Crystal & Symmetry & System & Method & Remark & Result \\
\hline
amorphous In-Ga mixed oxide with a molar In-to-Ga ratio of 1:2 & - & O atom (bonded to 2 In and 1 Ga; 3.51 Å from the defect) at an O vacancy (charge +2; the missing O was bonded to 1 In and 2 Ga; nearest metals Ga at 1.8 Å, Ga at 2.2 Å, In at 2.7 Å, Ga at 3.5 Å and Ga at 3.5 Å) & LAK on r²SCAN geometries & such values missed their lab check; a learned potential made the glass; includes a lasting rearrangement of the glass & ¹⁷O quadrupolar coupling constant C_Q 4.51 MHz \\
aqueous half-reaction [Mn(OH)(H2O)5]²⁺ + H⁺ + e⁻ ⇌ [Mn(H2O)6]²⁺ & - & - & ωB97M-V/SMD//B3LYP-D4 with no outer waters & this method missed its lab check; the method's mean absolute error on like measurements is 0.49 V & standard half-cell reduction potential versus SHE 1.79 V \\
m-hafnia & - & Te-on-O substitution, O sublattice position coordinated by 4 Hf atoms, mean separation 2.20 Å, total spin magnetization 1 μB (charge state +5), 0 μB (charge state +4), metastable state of the +5 defect & r2SCAN & it has rearranged away from the named sites; one charge is never the lowest (negative U); an unsure charge correction; this method missed its lab check & (5+/4+) CTL above the VBM 0.11 eV; (5+/4+) CTL below the CBM 4.48 eV \\
clean TiN(100) & - & reaction [C2H5O]* + MoF6 → F* + [C2H5O]MoF5 at a full inhibitor layer of ethanol (bound by EtOH → C2H5O* + ½ H2; 6.7 per nm²), slab cell with a surface area of 1.78 nm² & r²SCAN+rVV10 & not checked against measurements; other bonds change too & ΔE$_{r}$ for forming the adsorbed products from the non-interacting reactants -1.60 eV; E(separated products) − E(separated reactants) -0.20 eV \\
free-standing Hf$_{0.5}$Zr$_{0.5}$O$_{2}$ slab (parent phase: polar orthorhombic Pca21, orientation: (001), cation layers: 6) & - & polar axis c, Hf and Zr in alternate planes, at -1.5% biaxial strain, with 1 × (OH⁻ added on the positive face and H⁺ added on the negative face) per 26 Å² cell & r²SCAN+rVV10 & the same calculation in HSE06 missed its lab check; sensitive to the arrangement of H; the k-mesh can miss a band edge & ionisation energy from the bulk band edge (polarisation's positive face) 6.79 eV; bulk-referenced IP on the negative side of the polarization 7.23 eV \\
ZrCp(NMe2)3 adsorbed on bare Ru(0001) & - & coverage 0.99 per nm², intact & vdW-DF2 & the same calculation in r2SCAN+rVV10 missed its lab check & E$_{ad}$ (negative values indicate attraction to the surface) -1.42 eV \\
amorphous In-Ga-Zn oxide (In:Ga:Zn = 2:2:1) & - & O atom (bonded to 3 In and 1 Ga at 1.85 to 2.42 Å), defect-free, quenched sample 8 & r²SCAN with semicore states & such values missed their lab check; a learned potential made the glass; the sign means little, as η is near 1 & ¹⁷O quadrupolar coupling constant C_Q 2.10 MHz \\
the gas-phase dissociative electron attachment e⁻ + HCOOMe → O2CH⁻ + CH3 & - & parent molecule: methyl formate & CCSD(T)//ωB97X-D3(BJ) & not checked against measurements & reaction threshold energy from thermochemistry at 0 K 0.32 eV \\
a-Si$_{3}$N$_{4}$ with 4.3 NH$_{2}$/nm² and 4.3 NH/nm² & - & tetrakis(dimethylamido)hafnium adsorbed on a full inhibitor layer of CF3COOH (bound by CF3COOH + NH2* → C2O2F3* + NH3; 3.4 per nm²), less one molecule per cell,, slab cell with a surface area of 1.16 nm² & optB88-vdW//r²SCAN+rVV10 & not checked against measurements; one patch of a glass that a learned potential made; the slab has a lower form & ΔE$_{ads}$ for the molecularly adsorbed state (negative = stable) -1.05 eV \\
alpha-Al2O3 & R-3c & Ge on Al's site next to a vacancy of Al, charge +1, spin 3/2, about C3 symmetry, nucleus: Al with 6 O at 1.84 to 1.99 Å, 1.87 Å from the atom with the most spin, mean of 3 alike & r²SCAN on HSE06 geometries & a state with opposed spins is lower; the ground state is unsure & ²⁷Al C$_{Q}$ -1.82 MHz; ∫(ρ↑ − ρ↓) dV over the atom's Voronoi cell -0.005 electrons \\
amorphous TiO2 with 4.1 OH per nm² & - & reaction O-H* + TiCl4 → O-TiCl3* + HCl at a full inhibitor layer of bis(dimethylamino)dimethylsilane (bound by SiMe2(NMe2)2 + H* → SiC4H12N* + C2H7N; 2.0 per nm²), less one molecule per cell,, 1.46 nm² cell, gas at 10 Pa & transition-state theory on r²SCAN+rVV10 & not checked against measurements; one patch of a glass that a learned potential made; with estimated vibrations & log10 of the net turnover frequency in s⁻¹ at 150 °C, neglecting competing reactions 4.2; log10 of the net turnover frequency in s⁻¹ at 250 °C, neglecting competing reactions 3.9; log10 of the net turnover frequency in s⁻¹ at 350 °C, neglecting competing reactions 3.4 \\
the third transition state in the aqueous cleavage of the Si-N bond of Si(NH2)3-NHCH3 (a cluster model of SiCN) by HF with H3O⁺ & - & 3 further explicit waters, etchant at 1 mol/L, its parts already together, associative path; at this point: 2 H transfers & ωB97M-V/SMD//B3LYP-D4 & - & WBI(Si–N_leaving) 0.47; central Si atomic charge (IAO) 1.75 e; leaving N atom charge (IAO) -0.63 e \\
clean wurtzite ZnO(10$\bar{1}$0) & - & N atom (in C2H6N; bonded to 2 C, and to 2 Zn of the surface) of the adsorbed product of the step SiMe3(NMe2) → SiMe3* + NMe2*, coverage = 0.75/nm2 & r²SCAN on r²SCAN+rVV10 geometries & the product may have lower forms & atoms-in-molecules (AIM) charge on N in the ground state -1.20 e; Bader charge of N with the core hole (hole charge included) -1.18 e; adsorbate Bader electron gain in the core-hole state (overstates charge transfer) 0.38 \\
SrTiO$_{3}$ (perovskite, 8 f.u.) with Ti-for-Sr substitution (×1) and Sr vacancy (×1) & - & lowest-energy configuration found, zero stress, space group P1, pseudocubic axes a ≤ b ≤ c, single-domain response at 0 K and constant strain & PBEsol & the same calculation in r2SCAN+rVV10 missed its lab check; functionals give different space groups; seems to include a switch that may be irreversible; the cell is polar, so this may be a frozen ferroelectric's response; omits the quantum motion that keeps real SrTiO3 non-polar & effective dielectric constant along the a axis over a ±1 MV/cm field range 88.9; electric-field-induced polarisation at 1 MV/cm along the stiffer of the ±a directions 5.27 μC cm⁻²; energy stored per unit volume at 1 MV/cm along a, in the less easily polarised sense 2.36 J/cm³; polarization change ΔP along a under 1 MV/cm applied in the dielectrically softer sense 10.29 μC cm⁻²; stored energy density at 1 MV/cm along a (softer field polarity) 2.84 J/cm³ \\
the gas-phase dissociative electron attachment e⁻ + SbH2(OEt) → SbH2⁻ + OEt & - & - & PBE0-D3(BJ)//ωB97X-D3(BJ) & not checked against measurements; a structure keeps a stray imaginary mode & reaction threshold energy from thermochemistry at 0 K 1.24 eV \\
ZnInGaO$_{4}$ (indium gallium zinc oxide) & R3m & P-on-O substitution, RTA at 300 K, ordered model, O site with 3 Ga and 1 Zn neighbors, q = -1, defect density 1e20 cm⁻³, without phonon-carrier scattering & PBEsol (partly with r²SCAN force constants) + T-matrix and Boltzmann transport & the same calculation in r2SCAN missed its lab check on dopants that give free carriers; the defect's scattering is probably a little low; the real, disordered material conducts heat much less well & ν at 50% cumulative κ$_{L}$ 1.3 THz; MFP below which phonons contribute 50% of the lattice thermal conductivity 290 nm \\
sphalerite zinc(II) selenide & - & Ge-on-Zn substitution & r2SCAN & - & number of singly occupied orbitals in the +2 charge state 0.0; number of singly occupied orbitals in the +1 charge state 1; number of singly occupied orbitals in the 0 charge state 0.0; Ge local moment for q = +1 (PAW sphere) 0.17 μ_B \\
solid Hf(C14H20NSi2)(NMe2) (C14H20NSi2 has SMILES C[Si](C)([N-][Si](C)(C)[c-]1cccc1)[c-]1cccc1) & - & molecular crystal, P21/c symmetry, primitive-cell Z = 4, hypothetical structure with the Zr analogue as template & r²SCAN+rVV10//rev-vdW-DF2 & the same calculation in rev-vdW-DF2 missed its lab check on differences between like compounds & sublimation energy excluding zero-point and thermal contributions 122.7 kJ/mol; sublimation enthalpy at 298 K from the static energy with a −2RT correction 117.8 kJ/mol \\
aqueous cleavage of the Si-O bond of Si(OSiH3)2(CH3)-OSiH3 (a cluster model of a low-k organosilicate) by HF with acetic acid & - & associative route in 1 M pre-associated etchant with 3 extra explicit solvent waters & ωB97M-V/C-PCM//B3LYP-D4 & this method missed its lab check; in ωB97M-V/SMD it lies below a neighboring minimum, so is no barrier from that side & Gibbs free energy of TS3 (Si-O bond cleavage) relative to the separated reactants at 25 °C 54.6 kJ/mol \\
F atom loss from gaseous AlF$_{2}$(NH$_{2}$) to form AlF(NH$_{2}$) & - & - & r²SCAN-D4//ωB97X-D3(BJ) & not checked against measurements & bond dissociation energy at 0 K 6.63 eV \\
amorphous silicon nitride with 20 at.% incorporated H (SiN:H, simulated as Si$_{44}$N$_{62}$H$_{26}$) & - & reaction Si-N + CH3OH → Si-OCH3 + H-N of one molecule with one Si-N bond, one representative 1.74 Å bond, attacked Si coordinated by 1 H and 3 N, leaving N by 3 Si at 111° and 126° to that bond & r²SCAN on r²SCAN+rVV10 geometries & barely checked against measurements; the glass is a bond-switching model; probably about 0.2 eV too low, to judge by coupled cluster on molecules; the attacked bond doesn't fully break & energy of the transition state with respect to the separated reactants (free molecule and glass) 2.96 eV; transition-state energy above the molecule's lowest state beside the bond 1.16 eV \\
isolated neutral Mg–Ar atom pair & - & lowest electronic state found, relative to the separated-atom limit & scalar-relativistic MP2 & not checked against measurements & V(r = 0.4 Å) 1056.2 eV; V(r = 0.45 Å) 786.0 eV; V(r = 0.5 Å) 580.0 eV; V(r = 0.6 Å) 332.4 eV; V(r = 0.7 Å) 205.2 eV; V(r = 0.8 Å) 135.6 eV \\
polar orthorhombic (Pca21) ZrO2 with Y on 6.25% of the cation sites and compensating vacancies on 1.56% of the O sites & - & (111) film at 0% biaxial strain, one quasi-random Zr30Y2O63 cell, uniform polarization reversal through the tetragonal structure & PBEsol & the same calculation in r2SCAN+rVV10 missed its lab check; real films switch at far lower fields & forward intrinsic coercive field (maximum-slope estimate from the switching path) 7.4 MV/cm; E$_{c}$,int from the path's maximum slope, backward direction 6.0 MV/cm \\
gas-phase protolysis Cu(iPr-amd) + CH3OH → Cu(CH3O) + HiPr-amd & - & HiPr-amd: N,N'-diisopropylacetamidine, iPr-amd: N,N'-diisopropylacetamidinate & ωB97M-V//ωB97X-D3(BJ) & - & Eckart-barrier tunneling enhancement factor at the highest saddle point at 100 °C 1; Eckart-barrier tunneling enhancement factor at the highest saddle point at 200 °C 1; Eckart-barrier tunneling enhancement factor at the highest saddle point at 300 °C 1; Eckart-barrier tunneling enhancement factor at the highest saddle point at 400 °C 1 \\